Calculated properties

Ag2 Ba1 In1 Se4(100) [No. 121], film 3.6 angstroms in thickness; PET-MAD-S 1.6 (machine-learned potential); surface energy 0.4 J/m²